harmonic transition-state theory on rev-vdW-DF2 gives the reaction TiCpCl2* → TiCpCl* + Cl* on Si-terminated TiSi(210) (axes b < c < a) (remark: this method missed its lab check on barriers) a log10 kf(200 °C) in s⁻¹ of 8.0, a log10 kf(300 °C) in s⁻¹ of 8.9, a log10 kf(400 °C) in s⁻¹ of 9.5 and a log10 of the backward rate constant in site⁻¹ s⁻¹ at 300 °C and unit coverages of 10.9. harmonic transition-state theory on optB88-vdW//rev-vdW-DF2 predicts that the reaction SiH3N(CH3)2* → N(CH3)2* + SiH3* on Ru/Si-terminated CsCl-type RuSi(110) precovered with 4.1 N(CH3)2 per nm² (surface cell area 0.97 nm²) (remark: the same calculation in rev-vdW-DF2 missed its lab check on clean surfaces' barriers; the surface itself rearranges; the layer rearranges into a higher form than its reference, and a lower one may exist; a pose with a barely broken bond is lower; an adsorbed state may be short-lived; the saddle has no imaginary mode on a rigid slab; may be too fast, as any rise to the separated fragments isn't counted; further bonds break past the saddle) has a log10 kf(200 °C) in s⁻¹ of -6.0, a log10 kf(300 °C) in s⁻¹ of -3.0 and a log10 kf(400 °C) in s⁻¹ of -0.8. harmonic transition-state theory on rev-vdW-DF2 predicts that Si₂H₆* dissociation to SiH₃SiH₂* + H* on Cl/Ru(0001) with 5.9 Cl atoms/nm² (surface cell area 1.02 nm²) (remark: this method missed its lab check on clean surfaces' barriers; an adsorbate has partly split; it may split as it lands) has a log10 kf(200 °C) in s⁻¹ of 13.0, a log10 kf(300 °C) in s⁻¹ of 13.1 and a log10 kf(400 °C) in s⁻¹ of 13.1. harmonic transition-state theory on optB88-vdW//rev-vdW-DF2 gives Al(CH₃)F(a) → AlF(a) + CH₃(a), RuAl(110), Al/Ru termination (remark: the same calculation in rev-vdW-DF2 missed its lab check on barriers; no saddle, as the path falls straight to the products) a log10 kf(200 °C) in s⁻¹ of 12.2, a log10 kf(300 °C) in s⁻¹ of 12.2, a log10 kf(400 °C) in s⁻¹ of 12.2 and a log10 of the backward rate constant in site⁻¹ s⁻¹ at 300 °C and unit coverages of 11.0. harmonic transition-state theory on RPBE//rev-vdW-DF2 gives the splitting of surface-bound SiClOCH₃ into surface-bound CH₃O and SiCl on the Si-terminated (210) face of HfSi (b shortest, a longest) a log10 kf(200 °C) in s⁻¹ of 10.3, a log10 kf(300 °C) in s⁻¹ of 10.8, a log10 kf(400 °C) in s⁻¹ of 11.2 and a log10 of the backward rate constant in site⁻¹ s⁻¹ at 300 °C and unit coverages of 7.7. harmonic transition-state theory on optB88-vdW//rev-vdW-DF2 predicts that decomposition of adsorbed CCCHCHCO to adsorbed CHCHCC and adsorbed CO on the Ir(100) surface (remark: the same calculation in rev-vdW-DF2 missed its lab check on barriers) has a log10 kf(200 °C) in s⁻¹ of 9.4, a log10 kf(300 °C) in s⁻¹ of 10.1, a log10 kf(400 °C) in s⁻¹ of 10.6 and a log10 of the backward rate constant in site⁻¹ s⁻¹ at 300 °C and unit coverages of 1.3. harmonic transition-state theory on rev-vdW-DF2 predicts that adsorbed SiI₃OCH(CH₃)₂ splitting into adsorbed CH₃CH(CH₃)O and SiI₃ on the C54-TiSi₂(131) slab (Si/Ti-terminated, axes a < b < c) (remark: this method missed its lab check on barriers; an adsorbate has partly split; it probably has a faster way to split) has a log10 kf(200 °C) in s⁻¹ of 8.4, a log10 kf(300 °C) in s⁻¹ of 9.2 and a log10 kf(400 °C) in s⁻¹ of 9.8. harmonic transition-state theory on optB88-vdW//rev-vdW-DF2 gives the reaction AlCl* → Al* + Cl* on Al-terminated Ni2Al3(10-11) (remark: the same calculation in rev-vdW-DF2 missed its lab check on barriers; the saddle has no imaginary mode on a rigid slab) a log10 kf(200 °C) in s⁻¹ of 8.3, a log10 kf(300 °C) in s⁻¹ of 9.0, a log10 kf(400 °C) in s⁻¹ of 9.5, a log10 of the backward rate constant in site⁻¹ s⁻¹ at 300 °C and unit coverages of 6.6 and a log₁₀ of the surface reaction probability per collision from the gas phase at 300 °C of 0.0. harmonic transition-state theory on RPBE//rev-vdW-DF2 gives the reaction Ni(tmeda)Cl₂* + Al(CH₃)₃* → Ni(tmeda)Cl* + Al(CH₃)₃Cl* on Al-terminated NiAl(100) (tmeda: tetramethylethylenediamine) (remark: the barrier may be far too high, as the path may not begin at the reactant's lowest pose; only an estimate, as no saddle converged) a log10 k_fwd (s⁻¹ per site, unit coverages) at 200 °C of 7.7, a log10 k_fwd (s⁻¹ per site, unit coverages) at 300 °C of 8.6 and a log10 k_fwd (s⁻¹ per site, unit coverages) at 400 °C of 9.3. harmonic transition-state theory on RPBE//rev-vdW-DF2 gives the reaction Hf(N(CH3)2)2(NH2)(Cp)* + H* → Hf(N(CH3)2)(NH2)(Cp)* + HN(CH3)2* on Hf/N-terminated HfN(100) (remark: a much lower path may exist) a log10 k_fwd (s⁻¹ per site, unit coverages) at 200 °C of -8.0, a log10 k_fwd (s⁻¹ per site, unit coverages) at 300 °C of -4.2, a log10 k_fwd (s⁻¹ per site, unit coverages) at 400 °C of -1.5 and a log10 of the backward rate constant in site⁻¹ s⁻¹ at 300 °C and unit coverages of -5.3. harmonic transition-state theory on rev-vdW-DF2 predicts that the reaction SiH3SiH* → SiH3* + SiH* on Sc/Si-terminated ScSi(010) (axes c < a < b) (remark: this method missed its lab check on barriers; the saddle has no imaginary mode on a rigid slab) has a log10 kf(200 °C) in s⁻¹ of 9.9, a log10 kf(300 °C) in s⁻¹ of 10.4, a log10 kf(400 °C) in s⁻¹ of 10.8 and a log10 of the backward rate constant in site⁻¹ s⁻¹ at 300 °C and unit coverages of 6.4. harmonic transition-state theory on r2SCAN+rVV10//rev-vdW-DF2 gives decomposition of adsorbed RhH(CO) to adsorbed RhH and adsorbed CO on the Rh(111) surface (remark: the same calculation in rev-vdW-DF2 missed its lab check on barriers; a ligand is bound by another atom than usual; the slab's lower magnetic state isn't used) a log10 kf(200 °C) in s⁻¹ of 9.5, a log10 kf(300 °C) in s⁻¹ of 10.2 and a log10 kf(400 °C) in s⁻¹ of 10.6. harmonic transition-state theory on optB88-vdW//rev-vdW-DF2 gives SiH₃N(CH₃)₂* → SiH₂N(CH₃)₂* + H* on CoSi(100) (Co/Si-terminated) with 3.2 nm⁻² of preadsorbed N,N'-dimethylacetamidinate (1.56 nm² cell, Me-amd: N,N'-dimethylacetamidinate) (remark: the same calculation in rev-vdW-DF2 missed its lab check on clean surfaces' barriers; it may split as it lands; the layer has a lower arrangement that the search missed; may be too fast, as any rise to the separated fragments isn't counted) a log10 kf(200 °C) in s⁻¹ of 11.6, a log10 kf(300 °C) in s⁻¹ of 11.9 and a log10 kf(400 °C) in s⁻¹ of 12.1. harmonic transition-state theory on RPBE//rev-vdW-DF2 predicts that the reaction MoO2(acac)2* → MoO2(acac)* + acac* on Mo(321) precovered with 5.4 CH3 per nm² (1.67 nm² cell, acac: acetylacetonate) (remark: the layer rearranges into a higher form than its reference, and a lower one may exist; the barrier may be far too high, as the path may not begin at the reactant's lowest pose; the search may have missed a lower arrangement of the layer; DFT didn't follow the whole path; may be too fast, as any rise to the separated fragments isn't counted) has a log10 kf(200 °C) in s⁻¹ of 1.4, a log10 kf(300 °C) in s⁻¹ of 3.5 and a log10 kf(400 °C) in s⁻¹ of 4.9. harmonic transition-state theory on optB88-vdW//rev-vdW-DF2 gives the reaction ZrCp2Cl2* + Al(C2H5)3* → Al(C2H5)3Cl* + ZrCp2Cl* on Al-terminated D023-ZrAl3(110) (remark: the same calculation in rev-vdW-DF2 missed its lab check on barriers) a log10 k_fwd (s⁻¹ per site, unit coverages) at 200 °C of 8.9, a log10 k_fwd (s⁻¹ per site, unit coverages) at 300 °C of 9.7, a log10 k_fwd (s⁻¹ per site, unit coverages) at 400 °C of 10.3 and a log10 of the backward rate constant in site⁻¹ s⁻¹ at 300 °C and unit coverages of 7.2. harmonic transition-state theory on RPBE//rev-vdW-DF2 gives the reaction Al(CH3CH(CH2)CH3)(Me-amd)* → Al(Me-amd)* + CH3CH(CH2)CH3* on Al/Cu-terminated η2-CuAl(001) (axes b < c < a) (Me-amd: N,N'-dimethylacetamidinate) (remark: a much lower path may exist) a log10 kf(200 °C) in s⁻¹ of 6.0, a log10 kf(300 °C) in s⁻¹ of 7.3, a log10 kf(400 °C) in s⁻¹ of 8.3 and a log10 of the backward rate constant in site⁻¹ s⁻¹ at 300 °C and unit coverages of 13.1. harmonic transition-state theory on r2SCAN+rVV10//rev-vdW-DF2 predicts that the Si₃H₈* → SiH₃SiHSiH₃* + H* step on CoSi₂(111) with Si termination and 4.0 Cp per nm² preadsorbed (surface cell area 1.49 nm²) (remark: the same calculation in rev-vdW-DF2 missed its lab check on clean surfaces' barriers; the layer has a lower arrangement that the search missed; the barrier may be too high, as the path starts above the reactants' lowest state) has a log10 kf(200 °C) in s⁻¹ of -6.2, a log10 kf(300 °C) in s⁻¹ of -3.2, a log10 kf(400 °C) in s⁻¹ of -1.0 and a log10 of the probability of reaction per impinging gas molecule at 300 °C, provided the layer does not block it of -14.2. harmonic transition-state theory on optB88-vdW//rev-vdW-DF2 predicts that the surface dissociation step CH₃CH₂CH₃* + * → CH₃CHCH₃* + H* on Si/Ti-terminated Ti₅Si₃(0001) (remark: the same calculation in rev-vdW-DF2 missed its lab check on barriers; the program warned about an electronic state) has a log10 kf(200 °C) in s⁻¹ of 9.3, a log10 kf(300 °C) in s⁻¹ of 9.8, a log10 kf(400 °C) in s⁻¹ of 10.2, a log10 of the backward rate constant in site⁻¹ s⁻¹ at 300 °C and unit coverages of -4.5 and a log₁₀ of the surface reaction probability per collision from the gas phase at 300 °C of -2.4. harmonic transition-state theory on RPBE//rev-vdW-DF2 predicts that the reaction SiH3Cl* → SiH3* + Cl* on Si-terminated NiSi2(111) precovered with 9.5 Cl per nm² (1.15 nm² cell) (remark: the surface itself rearranges; the layer rearranges into a higher form than its reference, and a lower one may exist; the reactant is unbound in this method, so this means little) has a log10 kf(200 °C) in s⁻¹ of -34.0, a log10 kf(300 °C) in s⁻¹ of -26.3 and a log10 kf(400 °C) in s⁻¹ of -20.8. harmonic transition-state theory on r2SCAN+rVV10//rev-vdW-DF2 gives the reaction Pt(CH3)(Cp)* → Pt(Cp)* + CH3* on Pt(111) (remark: the same calculation in rev-vdW-DF2 missed its lab check on barriers; an adsorbate's ring lies on the surface, and has nearly left its metal) a log10 kf(200 °C) in s⁻¹ of 6.9, a log10 kf(300 °C) in s⁻¹ of 7.9 and a log10 kf(400 °C) in s⁻¹ of 8.7. harmonic transition-state theory on rev-vdW-DF2 predicts that H transfer to the surface (SiH₂I₂* → SiHI₂* + H*) on the Si-terminated Mo₃Si(110) slab with a preadsorbed I layer of 5.9 atoms nm⁻² (surface cell area 1.35 nm²) (remark: this method missed its lab check on clean surfaces' barriers; the layer rearranges into a higher form than its reference, and a lower one may exist) has a log10 kf(200 °C) in s⁻¹ of 2.4, a log10 kf(300 °C) in s⁻¹ of 4.1, a log10 kf(400 °C) in s⁻¹ of 5.3 and a log10 of the backward rate constant in site⁻¹ s⁻¹ at 300 °C and unit coverages of 10.1. harmonic transition-state theory on RPBE//rev-vdW-DF2 predicts that the reaction Mo((CH3)3CN)2(N(CH3)2)2* → Mo((CH3)3CN)(N(CH3)2)2* + (CH3)3CN* on Mo/Si-terminated tetragonal MoSi2(110) (remark: the reactant is unbound in this method, so this means little) has a log10 kf(200 °C) in s⁻¹ of 6.6, a log10 kf(300 °C) in s⁻¹ of 7.6 and a log10 kf(400 °C) in s⁻¹ of 8.3. harmonic transition-state theory on RPBE//rev-vdW-DF2 predicts that the reaction SiH3Cl* → SiH3* + Cl* on Si-terminated NbSi2(10-12) precovered with 3.9 N(CH3)2 per nm² (1.53 nm² cell) (remark: an adsorbed state may be short-lived; the layer rearranges into a higher form than its reference, and a lower one may exist; only an estimate, as no saddle converged; the reactant is unbound in this method, so this means little) has a log10 kf(200 °C) in s⁻¹ of 0.7, a log10 kf(300 °C) in s⁻¹ of 2.4 and a log10 kf(400 °C) in s⁻¹ of 3.6. harmonic transition-state theory on rev-vdW-DF2 predicts that the reaction Rh(CH2CHCH2)(CO)2* → Rh(CO)2* + CH2CHCH2* on Si-terminated MnP-type RhSi(011) (axes b < a < c) precovered with 7.6 CH3 per nm² (surface cell area 1.58 nm²) (remark: this method missed its lab check on clean surfaces' barriers; the layer rearranges into a higher form than its reference, and a lower one may exist; the saddle has no imaginary mode on a rigid slab; the search may have missed a lower arrangement of the layer; may be too fast, as any rise to the separated fragments isn't counted) has a log10 kf(200 °C) in s⁻¹ of 10.3, a log10 kf(300 °C) in s⁻¹ of 10.9 and a log10 kf(400 °C) in s⁻¹ of 11.3. harmonic transition-state theory on RPBE//rev-vdW-DF2 predicts that the splitting of SiI₃N(CH₃)₂* into N(CH₃)₂* and SiI₃* on the Mo₅Si₃(110) surface with silicon as the outermost layer (remark: the path may rise further; only an estimate, as no saddle converged; the reactant is unbound in this method, so this means little) has a log10 kf(200 °C) in s⁻¹ of 10.7, a log10 kf(300 °C) in s⁻¹ of 10.9 and a log10 kf(400 °C) in s⁻¹ of 11.1. harmonic transition-state theory on optB88-vdW//rev-vdW-DF2 predicts that the SiF₂* → SiF* + F* elementary reaction on Si-terminated ZrSi₂ ((021) facet, axes c < a < b) (remark: the same calculation in rev-vdW-DF2 missed its lab check on barriers; the barrier may be too low, as DFT didn't follow the whole path) has a log10 kf(200 °C) in s⁻¹ of 5.8, a log10 kf(300 °C) in s⁻¹ of 7.0, a log10 kf(400 °C) in s⁻¹ of 7.8, a log10 of the backward rate constant in site⁻¹ s⁻¹ at 300 °C and unit coverages of 5.5 and a log₁₀ of the surface reaction probability per collision from the gas phase at 300 °C of 0.0. harmonic transition-state theory on optB88-vdW//rev-vdW-DF2 predicts that the formation of Al(CH₃)₂* and H* from AlH(CH₃)₂* on the Al/Ir-terminated IrAl(110) slab with Al preadsorbed at an areal density of 3.9 nm⁻² (surface cell area 1.02 nm²) (remark: the same calculation in rev-vdW-DF2 missed its lab check on clean surfaces' barriers; it may split as it lands; no saddle was found on the path) has a log10 kf(200 °C) in s⁻¹ of 11.1, a log10 kf(300 °C) in s⁻¹ of 11.7 and a log10 kf(400 °C) in s⁻¹ of 12.2. harmonic transition-state theory on RPBE//rev-vdW-DF2 gives AlCl₃(ads) → AlCl₂(ads) + Cl(ads) over Cp-precovered (3.0 per nm²) Al/Sc-terminated Al₃Sc(111) (surface cell area 2.03 nm²) (remark: the surface itself rearranges; the saddle has no imaginary mode on a rigid slab; may include a further rebuilding of the surface; may be too fast, as any rise to the separated fragments isn't counted) a log10 kf(200 °C) in s⁻¹ of 6.3, a log10 kf(300 °C) in s⁻¹ of 7.4 and a log10 kf(400 °C) in s⁻¹ of 8.1.